First-principles data

Task: estimate the r2SCAN result for WN (Pm-3m).
Answer: net magnetization 0.0 μ_B/atom

Q: What does r2SCAN+rVV10 give for YAuS2 (R-3m)?
A: The net magnetization is 0.0 μ_B/atom.

Task: estimate the r2SCAN result for Ni9Ir2Zn (P-3m1).
Answer: largest local moment 0.83 μB, volume magnetization μ0M 0.70 T, magnitude of the spin polarisation P at the Fermi energy 65 % and min(E_non-FM) − EFM 24 meV per magnetic atom

Task: estimate the r2SCAN result for the (10-10) ErPt2Al3 surface (P6/mmm).
Answer: surface energy per unit area 1.6 J/m^2

Task: estimate the r2SCAN result for Zr6IrGa2 (P-62m).
Answer: bulk modulus B0 116 GPa

Task: estimate the HSE06 result for BaCu2O(AsO4) (P212121).
Answer: calculated VBM–CBM gap 3.1 eV

Q: What does r2SCAN+rVV10 give for BiAuS2 (P3121)?
A: The cell volume per atom is 24 Å3/atom.

Q: What does r2SCAN give for Ba2LaZr3AsO8 (Pmma)?
A: The cell volume per atom is 16 Å3/atom.

Q: What does r2SCAN give for the (101) TaGaAl2 surface (I4/mmm)?
A: The surface energy per unit area is 1.9 J/m^2.

Task: estimate the r2SCAN+rVV10 result for CsTi7Bi3 (P-3m1).
Answer: ρ 6.88 g/cm^3, E_hull (compound itself excluded from the hull) 23 meV/atom, cohesive energy per atom 4.14 eV/atom and N(EF) 0.55 per eV per atom

Q: What does G0W0@r2SCAN (with r2SCAN's spin-orbit coupling added) give for Li2TlMgSbSe4 (Cm)?
A: The calculated spin-orbit-corrected G0W0 minimum direct gap is 1.22 eV and the calculated energy difference between the lowest direct and fundamental quasiparticle gaps (G₀W₀ including spin–orbit coupling) is 0.00 eV.

Q: What does r2SCAN give for iron palladium (C2/m)?
A: The heat of formation is -0.1 eV/atom.